| compound | space group | case | functional | remark | result |
|---|---|---|---|---|---|
| Ag<sub>2</sub>S<sub>2</sub>SeTe(11-1) surface | Cc | Ag<sub>0.5</sub>Se (out of AgSe) termination above Ag, from the bulk band edges | HSE | - | electron affinity 3.97 eV |
| ordered W<sub>0.5</sub>Mo<sub>0.5</sub>Se<sub>2</sub> | Cmm2 | nickel incorporated on the tungsten sublattice (Ni<sub>W</sub>) | r2SCAN+rVV10 with HSE06 band edges | further charges may be stable | number of unpaired spins in charge state +1 1; number of unpaired spins in charge state 0 0.00; number of unpaired spins in charge state -1 1; number of unpaired spins in charge state -3 1 |
| Sr<sub>2</sub>PdCu intermetallic | R3m | - | r2SCAN+rVV10 | - | area-normalized exfoliation energy 44.0 meV/Å^2; per-atom exfoliation energy 180 meV/atom; density of states D(E<sub>F</sub>) of the free-standing layer 0.45 per eV per atom; monolayer work function 2.83 eV; net magnetisation M of the isolated layer 0.50 μB per formula unit |
| thortveitite-type Ge<sub>2</sub>O<sub>7</sub>Sc<sub>2</sub>(010) surface | - | Sc termination above 2 O, from the bulk band edges | HSE | - | electron affinity 1.84 eV |
| SrAl2GeO6 | C2/c | O vacancy, site 8f at 0.14 0.21 0.7, in the growth that favours it most | r2SCAN with HSE06 band edges | further charges may be stable | defect formation energy at mid-gap 1.32 eV |
| pyrite-type CdS<sub>2</sub> | - | bromine incorporated on the sulfur sublattice (Br<sub>S</sub>) | r2SCAN with HSE06 band edges | - | trap level E<sub>t</sub> − E<sub>v</sub> (-/0) 0.69 eV; trap depth E<sub>c</sub> − E<sub>t</sub> (-/0) 1.50 eV |
| thallium bismuth chloride TlBi<sub>2</sub>Cl<sub>7</sub> | P-1 | (10-1) surface, Cl termination above Cl and 3 Cl, from the bulk band edges | r2SCAN+rVV10 | - | ionization potential (IP) 7.49 eV |
| ordered BaSe<sub>0.8</sub>S<sub>0.2</sub>(001) surface | Immm | a half layer of BaSe termination above BaSe, BaSe and BaSe, from the bulk band edges | HSE | - | ionization potential (IP) 4.95 eV |
| ε-NiIn | P6/mmm | (10-10) surface, ending in half a plane of NiIn over In | r²SCAN | - | Δz of surface Ni (positive away from the slab center) -0.24 angstrom; Δz of surface In (positive away from the slab center) 0.01 angstrom |
| Ni<sub>2</sub>CuZn<sub>3</sub> intermetallic | P4/mmm | (100) surface, a half layer of Ni<sub>2</sub>Cu termination above 3 Zn | r²SCAN | - | Δz of surface Ni (positive away from the slab center) -0.30 angstrom; Δz of surface Cu (positive away from the slab center) -0.30 angstrom |
| brannerite-type O<sub>6</sub>V<sub>2</sub>Zn | C2/m | antisite vanadium on the zinc sublattice | r2SCAN with HSE06 band edges | - | zero-phonon line (ZPL) for hole capture at q = +1 1.97 eV; d<sub>FC</sub> (hole capture, initial charge state +1) 0.45 eV; mean energy of the phonons coupled to hole capture by a centre of charge +1 102 meV; S (Huang–Rhys, lower bound) for h⁺ capture at q = +1 4.4; classical barrier ΔE<sub>b</sub> for non-radiative hole capture in the +1 charge state 1.31 eV; E<sub>em</sub> (radiative h⁺ capture, initial charge +1) 1.53 eV |
| ordered Cd<sub>0.2</sub>Zn<sub>0.8</sub>Se | I-4m2 | nitrogen incorporated on the selenium sublattice (N<sub>Se</sub>), 4f site at (0, 0.5, 0.65) | r2SCAN with HSE06 band edges | - | trap level E<sub>t</sub> − E<sub>v</sub> (-/0) 0.08 eV; trap depth E<sub>c</sub> − E<sub>t</sub> (-/0) 2.03 eV |
| AgNO<sub>3</sub> | R3c | neutral missing oxygen atom (v<sub>O</sub>), under oxygen-rich conditions | r²SCAN | - | E<sub>f</sub> 1.19 eV |
| GeO<sub>2</sub> | - | nickel diffusing interstitially, α-quartz, q = +2, unpaired electrons: 2 | RPA+ on r2SCAN's orbitals | this method missed its lab check | migration energy barrier in the [0 0 1] direction 0.13 eV |
| bismuth niobium oxide Bi<sub>3</sub>NbO<sub>7</sub> | C222<sub>1</sub> | (110) surface, a half layer of O termination above Bi, Bi, a half layer of O and O, from the bulk band edges | r²SCAN | - | electron affinity 2.78 eV |
| lanthanum magnesium manganese oxide La<sub>2</sub>MgMnO<sub>6</sub> | R-3 | neutral missing lanthanum atom (v<sub>La</sub>), under lanthanum-rich conditions | r2SCAN+U | - | E<sub>f</sub> 13.71 eV |